First-principles data

According to r²SCAN + harmonic transition-state theory, a vacant O site near the interface of orthorhombic-phase Hf<sub>0.5</sub>Zr<sub>0.5</sub>O<sub>2</sub>(100) on amorphous SiO<sub>2</sub> (0.3 Å into the orthorhombic Hf0.5Zr0.5O2 from interface 2, total charge +1, reaction: H in the O vacancy → the vacancy + H on a nearby anion) (remark: one path at one site in one model; only H's modes are counted; no tunnelling; not checked against measurements) has a k<sub>H</sub>/k<sub>D</sub> for the forward reaction at 125 °C of 2.1, a k<sub>H</sub>/k<sub>D</sub> for the forward reaction at 400 °C of 1.7, a H/D KIE for the reverse step at 125 °C of 4.2 and a H/D KIE for the reverse step at 400 °C of 2.5.
According to harmonic transition-state theory on r²SCAN+rVV10//rev-vdW-DF2, the reaction NbH3Cp2* + H* → NbH3(Cp)* + CpH* on Si-terminated NbSi2(10-12) (remark: the same calculation in rev-vdW-DF2 missed its lab check on barriers; the surface itself rearranges; the saddle is only one stage's, and another may be higher; the barrier may be far too high, as the path may not begin at the reactant's lowest pose; DFT didn't follow the whole path) has a lg(k<sub>rev</sub>/s⁻¹) at 300 °C, site-normalised, unit coverages of -13.2.
According to scalar-relativistic r²SCAN, an isolated Fe⁰–Pt⁰ atom pair (lowest electronic state found, positive if the Pt end is positive) has a permanent dipole moment (PDM) at R = 1.3 Å of 1.16 D, a permanent dipole moment (PDM) at R = 1.4 Å of 0.31 D, a permanent dipole moment (PDM) at R = 1.5 Å of -0.25 D, a permanent dipole moment (PDM) at R = 1.6 Å of -0.81 D, a permanent dipole moment (PDM) at R = 1.8 Å of -1.89 D and a permanent dipole moment (PDM) at R = 2 Å of -2.59 D.
At the HISS level, B<sub>i</sub> in diamond cubic Si (space group Fd-3m, No. 227) (net spin 1 μB at charge 0 and 0 μB at charge -1) (remark: one charge is never the lowest (negative U); such values missed their lab check) shows a vertical emission energy for radiative capture of an electron by the defect in charge state 0 of 0.13 eV, a Franck-Condon photoionization energy for electron release from charge -1 of 0.70 eV, an E<sub>em</sub> for hole capture at q = -1 (vertical, if radiative) of 0.72 eV and an optical ionization energy (vertical) for hole detrapping from charge 0 of 1.29 eV.
At the scalar-relativistic r²SCAN level, an isolated Si⁰–Xe⁰ atom pair (lowest electronic state found, the interaction energy over the bare nuclei's repulsion) (remark: not checked against measurements) shows a φ(r = 2 Å) of 0.000651, a φ(r = 2.2 Å) of 0.000291, a φ(r = 2.4 Å) of 0.000103, a φ(r = 2.6 Å) of 1.07e-05 and a φ(r = 2.8 Å) of -3.06e-05.
According to RPBE//rev-vdW-DF2, Ir(cyclo[C(CHCH3)CHCHCHCH])(cod) adsorbed on Al/Ir-terminated IrAl(110) (cod: 1,5-cyclooctadiene) (remark: the same calculation in rev-vdW-DF2 missed its lab check) has a formation energy relative to Ir(s), CH<sub>4</sub>(g) and H<sub>2</sub>(g) of 18.60 eV.
According to LAK on r²SCAN geometries, GaAs (F-43m) with Se on 6.25% of the As sites (1.4×10²¹ cm⁻³) (periodic array of neutral dopants, at the undoped r2SCAN lattice, no spin-orbit coupling) (remark: the same calculation in HSE06 missed its lab check; the sampled k-points may miss some valleys) has an optical m* for n-type carriers of 0.255 m_0 and an unscreened Drude plasma energy of 2.72 eV.
At the r2SCAN level, an O atom (bonded to 3 In; 3.51 Å from the defect) at interstitial H (charge -1; as a hydroxyl; nearest metals In at 2.7 Å, In at 2.8 Å, In at 2.8 Å, Ga at 2.9 Å and Zn at 3.3 Å) in a-InGaZnO (In:Ga:Zn = 3:1:2) (remark: not checked against measurements; a learned potential made the glass; it may ionize in a larger cell; metals trap two of the electrons, and in HSE06 such forms are almost never as stable as charge +1; without the cell's charged background, about 0.2 eV higher per unit of positive charge; with the core hole its sign may differ) shows an initial-state contribution to the O 1s binding energy shift from the average over O atoms in the defect-free film of -0.02 eV and an initial-state chemical shift of the O 1s XPS binding energy from the same atom's defect-free value of -0.27 eV.